DFT results

compound  symmetry  system  method  remark  result
IrNi$_{7}$  Fm$\bar{3}$m  In$_\text{Ir}$, substitution level 1/4  rev-vdW-DF2  doubtful  total magnetic moment per cell 18.16 μ_B
hexagonal boron nitride  -  Pb$_\text{B}$, substitution level 1/24  r²SCAN+rVV10  -  total magnetic moment per cell 1 μ_B; largest on-site spin moment 0.170 μ_B
InGaAlN$_{3}$  Cc  Si$_\text{N}$ (next to 1 Al, 2 Ga and 1 In), 16.7% Si-doped  r2SCAN  doubtful: the moment doesn't fit the electron count, so bands are partly filled on this k-mesh  total magnetic moment per cell 0.648 μ_B; largest on-site spin moment 0.179 μ_B
K$_{2}$CdSn  Cmcm  Sn$_\text{Cd}^{0}$, 32-atom supercell  SCAN+rVV10  doubtful: the moment doesn't fit the electron count, so bands are partly filled on this k-mesh  total magnetic moment per cell 1.001 μ_B; largest on-site spin moment 0.143 μ_B